Task: estimate the r2SCAN + spin-orbit coupling result for L21 MgNi2Sn (r2SCAN structure).
Answer: Sharvin conductance per unit area through the (001) plane 0.899 ×10¹⁵ S/m², Sharvin conductance per unit area through the (110) plane 0.909 ×10¹⁵ S/m² and Sharvin conductance per unit area through the (111) plane 0.930 ×10¹⁵ S/m²

Task: estimate the HSE result for Pt5SiSb (P4/mmm, #123) (r2SCAN structure).
Answer: Sharvin conductance per unit area through the (001) plane 0.543 ×10¹⁵ S/m², Sharvin conductance per unit area through the (100) plane 0.362 ×10¹⁵ S/m², Sharvin conductance per unit area through the (110) plane 0.408 ×10¹⁵ S/m², Sharvin conductance per unit area through the (101) plane 0.427 ×10¹⁵ S/m² and Sharvin conductance per unit area through the (111) plane 0.416 ×10¹⁵ S/m²

Task: estimate the LAK result for C54 TiSi2 (Fddd, #70) (r2SCAN structure, axes a < b < c).
Answer: Sharvin conductance per unit area through the (001) plane 0.538 ×10¹⁵ S/m², Sharvin conductance per unit area through the (100) plane 0.675 ×10¹⁵ S/m², Sharvin conductance per unit area through the (010) plane 0.597 ×10¹⁵ S/m², Sharvin conductance per unit area through the (110) plane 0.659 ×10¹⁵ S/m², Sharvin conductance per unit area through the (101) plane 0.647 ×10¹⁵ S/m² and Sharvin conductance per unit area through the (011) plane 0.615 ×10¹⁵ S/m²

Q: What does r²SCAN give for Y2Al (Pnma, #62) (r2SCAN structure, axes b < a < c)?
A: The Sharvin conductance per unit area through the (111) plane is 0.292 ×10¹⁵ S/m².

Q: What does RPBE give for B27-TiB (remark: not checked against measurements)?
A: The Sharvin conductance per unit area through the (001) plane is 0.550 ×10¹⁵ S/m², the Sharvin conductance per unit area through the (100) plane is 0.510 ×10¹⁵ S/m², the Sharvin conductance per unit area through the (010) plane is 1.01 ×10¹⁵ S/m², the Sharvin conductance per unit area through the (110) plane is 0.926 ×10¹⁵ S/m², the Sharvin conductance per unit area through the (101) plane is 0.527 ×10¹⁵ S/m² and the Sharvin conductance per unit area through the (011) plane is 0.882 ×10¹⁵ S/m².

Task: estimate the HSE result for Zr2Au (I4/mmm, #139) (r2SCAN structure) (remark: the lattice has imaginary phonons at 295 K in one or more functionals).
Answer: Sharvin conductance per unit area through the (001) plane 0.312 ×10¹⁵ S/m², Sharvin conductance per unit area through the (100) plane 0.384 ×10¹⁵ S/m², Sharvin conductance per unit area through the (110) plane 0.383 ×10¹⁵ S/m², Sharvin conductance per unit area through the (101) plane 0.379 ×10¹⁵ S/m² and Sharvin conductance per unit area through the (111) plane 0.380 ×10¹⁵ S/m²

Task: estimate the RPBE result for LiB (P6_3/mmc, #194) (remark: not checked against measurements; the lattice has imaginary phonons at 295 K in one or more functionals).
Answer: Sharvin conductance per unit area through the (0001) plane 0.739 ×10¹⁵ S/m², Sharvin conductance per unit area through the (10-10) plane 0.205 ×10¹⁵ S/m², Sharvin conductance per unit area through the (11-20) plane 0.209 ×10¹⁵ S/m², Sharvin conductance per unit area through the (10-11) plane 0.559 ×10¹⁵ S/m² and average Sharvin conductance per unit area over all plane orientations 0.418 ×10¹⁵ S/m²

Task: estimate the LAK result for YNiAl2 (Cmcm, #63) (r2SCAN structure, axes a < c < b).
Answer: Sharvin conductance per unit area through the (111) plane 0.482 ×10¹⁵ S/m²

Q: What does LAK give for LuZn2 (Imma, #74) (r2SCAN structure, axes a < b < c)?
A: The Sharvin conductance per unit area through the (111) plane is 0.555 ×10¹⁵ S/m².

Q: What does HSE give for C14 Laves phase Na2Ba (r2SCAN structure) (remark: a lower, magnetic state may exist)?
A: The Sharvin conductance per unit area through the (0001) plane is 0.141 ×10¹⁵ S/m², the Sharvin conductance per unit area through the (10-10) plane is 0.228 ×10¹⁵ S/m², the Sharvin conductance per unit area through the (11-20) plane is 0.236 ×10¹⁵ S/m² and the Sharvin conductance per unit area through the (10-11) plane is 0.221 ×10¹⁵ S/m².

Q: What does GGA-PBEsol give for YPd2O4 (I41/a) (r2SCAN structure)?
A: The Sharvin conductance per unit area through the (001) plane is 0.0620 ×10¹⁵ S/m², the Sharvin conductance per unit area through the (100) plane is 0.354 ×10¹⁵ S/m², the Sharvin conductance per unit area through the (110) plane is 0.440 ×10¹⁵ S/m², the Sharvin conductance per unit area through the (101) plane is 0.310 ×10¹⁵ S/m² and the Sharvin conductance per unit area through the (111) plane is 0.409 ×10¹⁵ S/m².

Task: estimate the r²SCAN result for NaPd3Si2 (Imm2, #44) (r2SCAN structure, axes c < a < b).
Answer: Sharvin conductance per unit area through the (001) plane 0.252 ×10¹⁵ S/m², Sharvin conductance per unit area through the (100) plane 0.222 ×10¹⁵ S/m², Sharvin conductance per unit area through the (010) plane 0.267 ×10¹⁵ S/m², Sharvin conductance per unit area through the (110) plane 0.255 ×10¹⁵ S/m², Sharvin conductance per unit area through the (101) plane 0.256 ×10¹⁵ S/m² and Sharvin conductance per unit area through the (011) plane 0.260 ×10¹⁵ S/m²